Simulation summary

compound; symmetry; method; result
SrAl2Sn2; I4/mmm; HSE06; calculated bandgap 0.0 eV
Ca4AgSn3; P4/mmm; r2SCAN; DOS at the Fermi level (SOC included) 0.31 per eV per atom
LaPuCl6; P-6; r2SCAN+U; "magnitude of ms(Pu) with SOC 4.64 μB; net spin moment μS from a spin-orbit calculation 4.85 μB per formula unit"
trigonal Sc₂Pt₄GaAl; P3̄m1, no. 164; r2SCAN; D(EF) 0.62 per eV per atom